With optB88-vdW, we obtain for cubic YLu3Pt4Sb4 in P-43m, no. 215 (remark: doubtful: it includes the strain energy of another functional's geometry) a heat of formation of -1.12 eV per atom.

With r2SCAN, we obtain for tetragonal ordered Ge0.75Si0.25 in P-4m2, no. 115 a heat of formation of 0.01 eV per atom.

With PBEsol, we obtain for tetragonal Li2CN2 in I4/mmm, no. 139 a heat of formation of -0.72 eV per atom.

Calculations on trigonal Nb2ZrCN2 in P3m1, no. 156 with r2SCAN yield a heat of formation of -1.19 eV per atom.

Calculations on rhombohedral Ca2AsCl in R-3m, no. 166 with PET-OMAD-S (machine-learned potential) yield a heat of formation of -1.69 eV per atom.

Calculations on tetragonal TaHfWC3 in I4mm, no. 107 with r2SCAN yield a heat of formation of -0.56 eV per atom.

Calculations on orthorhombic NbWSi4 in Cmmm, no. 65 with LDA (remark: doubtful: it includes the strain energy of another functional's geometry) yield a heat of formation of -0.49 eV per atom.

With TPSS, we obtain for rhombohedral PtGeO2 in R-3m, no. 166 (remark: doubtful: it includes the strain energy of another functional's geometry) a heat of formation of -0.66 eV per atom.

Calculations on A15 Cr3Si with r2SCAN yield a heat of formation of -0.15 eV per atom. Experiment gives it a formation enthalpy of -30 kcal/mol (298 K).

Calculations on tetragonal ordered Hf0.5Zr0.5C in P4/nmm, no. 129 with PBEsol yield a heat of formation of -0.97 eV per atom.

With rSCAN, we obtain for rhombohedral NaSbTe2 in R-3m, no. 166 a heat of formation of -0.53 eV per atom.

With optB86b-vdW, we obtain for monoclinic TaWMo2 in P2/m, no. 10 a heat of formation of -0.09 eV per atom.

Calculations on Na4I3Cl in Pm-3m with PET-OMAD-S (machine-learned potential) yield a heat of formation of -1.45 eV per atom.

Calculations on tetragonal TiMo2 in I4/mmm, no. 139 with PBEsol yield a heat of formation of -0.17 eV per atom.

With LDA, we obtain for NbRu2Al in Fm-3m a heat of formation of -0.62 eV per atom.

With PBE, we obtain for tetragonal MgAlSi in P4/nmm, no. 129 a heat of formation of -0.02 eV per atom.

With r2SCAN, we obtain for hexagonal CoTe in P6_3/mmc, no. 194 (remark: doubtful: a missing or small moment may come from starting with too little spin, or none) a heat of formation of 0.06 eV per atom. Experiment gives CoTe (P63/mmc) a formation enthalpy of -37.6 kJ/mol (NiAs type, 298 K).

Calculations on tetragonal ZrInN2 in P4/mmm, no. 123 (superlattice with 1/1 periodicity) with WC yield a heat of formation of -0.70 eV per atom.

Calculations on SrSnP in P4/nmm with RPBE (remark: doubtful: it includes the strain energy of another functional's geometry) yield a heat of formation of -0.79 eV per atom.

With r²SCAN+rVV10, we obtain for orthorhombic OsP2 in Immm, no. 71 (remark: doubtful: it includes the strain energy of another functional's geometry) a heat of formation of -0.08 eV per atom. As measured, OsP2 (Pnnm) has a formation enthalpy of -33 kcal/mol (298 K).

Calculations on cubic TlO4Cl in F-43m, no. 216 with PBE yield a heat of formation of -0.21 eV per atom. Experimentally, TlO4Cl (orthorhombic, Pnma) has a formation enthalpy of -138 kJ/mol (298 K).

With r2SCAN, we obtain for trigonal SrCu2Sb2 in P-3m1, no. 164 a heat of formation of -0.37 eV per atom.

With r²SCAN+rVV10, we obtain for rhombohedral TiWGe in R3m, no. 160 a heat of formation of 0.18 eV per atom.

With LDA, we obtain for rhombohedral ordered AlP0.5Sb0.5 in R3m, no. 160 a heat of formation of -0.30 eV per atom.